{"formula": "rhombohedral Gd₂Mn₃Fe₁₂Cu₂", "sg": "R-3m", "xc": "PBE+U", "net spin moment [Bohr magnetons per atom]": 0.20}
{"formula": "trigonal GaAlNP", "sg": "P3m1", "xc": "PET-OMat-S (machine-learned potential)", "remark": "without LO-TO splitting", "highest optical phonon frequency at Γ [1/cm]": 523}
{"formula": "monoclinic LiP₂VSe₆", "sg": "C2", "xc": "HSEsol", "net spin moment [Bohr magnetons per atom]": 0.20}
{"formula": "monoclinic AlInGa₄As₆", "sg": "Cm", "case": "+3.6% (001) biaxial strain, out-of-plane dimension fixed", "xc": "DFT (PBE)", "energy difference ΔE with respect to the unstrained lattice [meV per atom]": 26.99, "mean in-plane stress σ_∥ (positive = tensile) [GPa]": 4.373}